{"formula": "GaAlNP", "sg": "P3m1", "xc": "PET-OMAD-S (machine-learned potential)", "lowest optical phonon at the zone centre (negative if imaginary) [cm⁻¹]": 62.64}
{"formula": "AlHfSc", "sg": "P4/nmm", "xc": "HSE", "calculated band gap [eV]": 0.00}
{"formula": "Al2Ga2P3Sb", "sg": "C2", "case": "under 1.5 GPa", "xc": "PET-OMat-S (machine-learned potential)", "remark": "without LO-TO splitting", "top optical phonon [cm⁻¹]": 432}
{"formula": "Si2CGe", "sg": "P3m1", "case": "+2.4% equibiaxial strain in (0001), other strain components zero", "xc": "r2SCAN+SOC", "density of states within about 0.2 eV of the Fermi level [states/eV per atom]": 0.151, "mean Fermi velocity [10⁵ m/s]": 3.960, "energy relative to the unstrained cell [meV/atom]": 13.20, "mean in-plane stress, positive in tension [GPa]": 5.626}
{"formula": "SnZnBa2", "sg": "Fm-3m", "xc": "HSE12+SOC", "lowest optical phonon at the zone centre (negative if imaginary) [cm⁻¹]": 59.22}
{"formula": "Al2InSe3", "sg": "C2/m", "case": "in the unit cell of InAl2Te3", "xc": "rVV10", "lowest optical phonon at the zone centre (negative if imaginary) [cm⁻¹]": 42.12}
{"formula": "Ag3Pd5", "sg": "Cmmm", "case": "+0.8% [010] uniaxial strain", "xc": "AM05", "density of states within about 0.2 eV of the Fermi level [states/eV per atom]": 0.824, "energy relative to the unstrained cell [meV/atom]": 0.235, "uniaxial stress, positive in tension [GPa]": 0.746}
{"formula": "GaSrSi", "sg": "Pmmm", "xc": "GGA-PBEsol", "bulk modulus [GPa]": 58}